Simulation summary

Crystal; Symmetry; Theory; Paramagnetic Curie–Weiss temperature [K]
CaV(CO3)2; R-3; r2SCAN+U; 1.0